Calculated properties

| Formula | System | Theory | Remark | Result |
|---|---|---|---|---|
| W (110), bare | reaction AlCl3 → AlCl2* + Cl* at a full inhibitor layer of aniline (bound by aniline → C6H6N* + ½ H2; 2.7 per nm²), simulation cell cross-section 1.48 nm² | r²SCAN+rVV10 | the inhibitors move aside, over an unknown barrier | QTAIM charge of the reacting Al atom at the transition state 1.61 e; QTAIM charge of the reacting Cl atom at the transition state -0.68 e |
| bare Cu(111) | tricarbonyl(1,3-cyclohexadiene)ruthenium adsorbed on a full inhibitor layer of acetic acid (bound by AcOH → C2H3O2* + ½ H2; 6.7 per nm²), less one molecule per cell,, 1.48 nm² cell | transition-state theory on optB88-vdW//r²SCAN+rVV10 | not checked against measurements; with estimated vibrations | Arrhenius activation energy of molecular desorption at 250 °C 0.68 eV; base-10 logarithm of the rate constant for desorption of the intact molecule in s⁻¹ at 150 °C 9.9; base-10 logarithm of the rate constant for desorption of the intact molecule in s⁻¹ at 250 °C 11.5; base-10 logarithm of the rate constant for desorption of the intact molecule in s⁻¹ at 350 °C 12.5 |